Computed values

formula	system	theory	minimum Fe–O interatomic distance in charge state +6 [angstrom]	minimum Fe–O interatomic distance in charge state +5 [angstrom]	minimum Fe–O interatomic distance in charge state +4 [angstrom]	minimum Fe–O interatomic distance in charge state +3 [angstrom]	minimum Fe–O interatomic distance in charge state +2 [angstrom]	minimum Fe–O interatomic distance in charge state +1 [angstrom]
fluorite ceric oxide	Fe at an interstitial site	HSE06	1.80	1.81	1.82	1.91	2.26	2.30